| Crystal | Case | Functional | Remark | Thermochemical reaction threshold ΔE(0 K) [eV] |
|---|---|---|---|---|
| gas-phase dissociative electron attachment e⁻ + ZrF3(NMe2) → ZrF2(NMe2) + F⁻ | - | B2GP-PLYP-D3(BJ)//ωB97X-D3(BJ) | not checked against measurements | 3.29 |
| gas-phase dissociative electron attachment e⁻ + AlH(nPr) → Al(nPr) + H⁻ | - | B2GP-PLYP-D3(BJ)//ωB97X-D3(BJ) | not checked against measurements | 1.48 |
| gas-phase dissociative electron attachment e⁻ + GaMe3(CO) → GaMe3⁻ + CO | - | B2GP-PLYP-D3(BJ)//ωB97X-D3(BJ) | not checked against measurements | 0.37 |
| appearance of H⁺ from gaseous PH3 under electron impact (co-products: PH2 + 2 e⁻) | - | ωB97M-V//ωB97X-D3(BJ) | not checked against measurements | 16.96 |
| electron-induced cleavage of a free Sn(SH)2 molecule into neutral Sn(SH), the SH⁺ fragment ion and 2 outgoing electrons | - | r2SCAN-D4//ωB97X-D3(BJ) | not checked against measurements | 13.46 |
| gas-phase dissociative electron attachment e⁻ + SiF2(OEt) → SiF(OEt) + F⁻ | - | ωB97M-V//ωB97X-D3(BJ) | not checked against measurements | 0.96 |
| the gas-phase dissociative electron attachment e⁻ + SiMe3(OtBu) → SiMe3⁻ + OtBu | - | B2GP-PLYP-D3(BJ)//ωB97X-D3(BJ) | not checked against measurements | 4.31 |
| the gas-phase dissociative ionization e⁻ + MoCl5(OH) → MoCl4(OH) + Cl⁺ + 2 e⁻ | - | B2GP-PLYP-D3(BJ)//ωB97X-D3(BJ) | not checked against measurements | 14.46 |
| gas-phase dissociative ionization e⁻ + Hf(CH2SiMe3)Cl3 → Hf(CH2SiMe3)Cl2 + Cl⁺ + 2 e⁻ | - | PBE0-D3(BJ)//ωB97X-D3(BJ) | not checked against measurements | 18.32 |
| electron-capture-induced dissociation of vapor-phase As(SH) into SH and As⁻ | - | ωB97M-V//ωB97X-D3(BJ) | not checked against measurements | 1.71 |
| the gas-phase dissociative electron attachment e⁻ + Sb(OH)2 → Sb(OH) + OH⁻ | - | B2GP-PLYP-D3(BJ)//ωB97X-D3(BJ) | not checked against measurements | 1.64 |
| gas-phase ion-pair formation e⁻ + AlMe(OAc) → AlMe⁺ + OAc⁻ + e⁻ | - | PBE0-D3(BJ)//ωB97X-D3(BJ) | not checked against measurements | 8.77 |
| the gas-phase dissociative electron attachment e⁻ + SiMe3(OH) → SiMe2(OH) + CH3⁻ | - | PBE0-D3(BJ)//ωB97X-D3(BJ) | not checked against measurements | 3.89 |
| the gas-phase dissociative ionization e⁻ + NClBr2 → NBr2 + Cl⁺ + 2 e⁻ | - | ωB97M-V//ωB97X-D3(BJ) | not checked against measurements | 14.62 |
| gas-phase ion-pair formation e⁻ + Se(iPr)2 → Se(iPr)⁻ + iPr⁺ + e⁻ | - | PBE0-D3(BJ)//ωB97X-D3(BJ) | not checked against measurements | 8.04 |
| gas-phase dissociative electron attachment e⁻ + Ti(OMe)4(OH2) → Ti(OMe)3(OH2) + OCH3⁻ | - | r2SCAN-D4//ωB97X-D3(BJ) | not checked against measurements | 2.67 |
| gas-phase electron-impact dissociative ionization e + CHF2CH2 → CHF2⁺ + CH2 + 2e | parent molecule: 2,2-difluoroethyl radical | CCSD(T)//ωB97X-D3(BJ) | not checked against measurements | 13.04 |
| gas-phase EI fragmentation InFBr2 + e⁻ → [InFBr]⁺ + Br + 2e⁻ | - | CCSD(T)//ωB97X-D3(BJ) | not checked against measurements | 11.48 |
| gas-phase ion-pair formation e⁻ + Si(iPr)Cl2 → SiCl2⁻ + iPr⁺ + e⁻ | - | r2SCAN-D4//ωB97X-D3(BJ) | not checked against measurements | 7.87 |
| gas-phase ion-pair formation e⁻ + MoEt → Mo⁺ + C2H5⁻ + e⁻ | - | r2SCAN-D4//ωB97X-D3(BJ) | not checked against measurements | 9.65 |
| gas-phase EI fragmentation CHClBr2 + e⁻ → [CHBr2]⁺ + Cl + 2e⁻ | - | r2SCAN-D4//ωB97X-D3(BJ) | - | 11.14 |
| electron-impact fragmentation of WO2(NH2)2 gas into the cation WO(NH2)2⁺ and the atomic anion O⁻ | - | r2SCAN-D4//ωB97X-D3(BJ) | not checked against measurements | 12.87 |
| gas-phase dissociative ionization e⁻ + Zn(allyl)Me → Zn(allyl)⁺ + CH3 + 2 e⁻ | - | B2GP-PLYP-D3(BJ)//ωB97X-D3(BJ) | not checked against measurements | 9.85 |
| dissociation of an isolated AlCl(NH3) molecule into Al(NH3) and Cl⁻ upon capture of a free electron | - | CCSD(T)//ωB97X-D3(BJ) | not checked against measurements; a structure keeps a stray imaginary mode | 1.60 |
| dissociative electron capture by IrS yielding Ir⁻ + S in the gas phase | - | r2SCAN-D4//ωB97X-D3(BJ) | not checked against measurements | 3.03 |
| the gas-phase dissociative electron attachment e⁻ + GeMe3Br → GeMe3 + Br⁻ | - | B2GP-PLYP-D3(BJ)//ωB97X-D3(BJ) | not checked against measurements | 0.66 |
| the gas-phase dissociative electron attachment e⁻ + SnMe3I → SnMe2I + CH3⁻ | - | r2SCAN-D4//ωB97X-D3(BJ) | not checked against measurements | 2.72 |
| gas-phase dissociative electron attachment e⁻ + AsH2(OMe) → AsH(OMe) + H⁻ | - | CCSD(T)//ωB97X-D3(BJ) | not checked against measurements | 2.25 |
| gas-phase dissociative electron attachment e⁻ + ZrCl3(acac) → ZrCl3 + acac⁻ | acac: acetylacetonato | ωB97M-V//ωB97X-D3(BJ) | not checked against measurements | 2.43 |
| gas-phase ion-pair formation e⁻ + SnMe3(tBu) → SnMe2(tBu)⁺ + CH3⁻ + e⁻ | - | r2SCAN-D4//ωB97X-D3(BJ) | not checked against measurements | 9.03 |
| gas-phase dissociative ionization e⁻ + tBuNHNH2 → (CH3)2CNHNH2 + CH3⁺ + 2 e⁻ | parent molecule: tert-butylhydrazine | r2SCAN-D4//ωB97X-D3(BJ) | - | 13.16 |
| gas-phase EI fragmentation SiFBrI2 + e⁻ → [SiBrI2]⁺ + F + 2e⁻ | - | CCSD(T)//ωB97X-D3(BJ) | not checked against measurements | 13.57 |